* transition state of the gas-phase ligand exchange Cu(acac)2 + Al(CH3)3 → Cu(acac)(CH3) + Al(acac)(CH3)2, doublet path; acac: acetylacetonate: ωB97X-D3(BJ) forming Al–O bond length 1.86 angstrom, MBO of the forming Al–O bond 0.55